Simulation summary

HSE06 predicts that the (100) surface of Y5SbBi4 (space group Immm) (8.8 Å film) has a workfunction of 3.8 eV. r2SCAN predicts that the (100) facet of CaAg3In (space group I4mm) (8.2 Å film) has a workfunction of 3.7 eV. PBEsol predicts that the (110) facet of TaAu5 (space group C2/m) (11.1 Å film) has a workfunction of 5.1 eV. r2SCAN+D3(BJ)-ATM gives the (100) facet of Ag3CuIn (space group Pnma) (7.0 Å film) a workfunction of 4.1 eV. WC predicts that the (110) facet of VO2 (space group Cmcm) (14.0 Å film) has a workfunction of 4.2 eV. Measurements on VO2 (P21/c) find a work function of 4.81 eV. r2SCAN+SOC gives the (100) facet of Sc3GeN (space group P4/mbm) (12.2 Å film) a workfunction of 2.6 eV. r2SCAN+SOC gives the (110) facet of PuIn (space group P4/mmm) (8.8 Å film) a workfunction of 3.6 eV. r2SCAN+SOC predicts that the (001) facet of NaCl-type ThC (7.9 Å film) has a workfunction of 2.6 eV. r2SCAN+SOC gives the (10-11) surface of Mg6PtAg2 (space group P-3m1) (11.0 Å film) a workfunction of 3.3 eV. PBEsol gives the (100) facet of CaRuIrSi2 (space group I-4m2) (6.2 Å film) a workfunction of 4.4 eV. MS-B86bl predicts that the (11-20) facet of YIr2O6 (space group P-31m) (7.8 Å film) (remark: not the ground state) has a workfunction of 5.1 eV. HSE06 gives the (110) facet of Zr2Co2Sn (space group Cmmm) (3.7 Å film) a workfunction of 3.4 eV.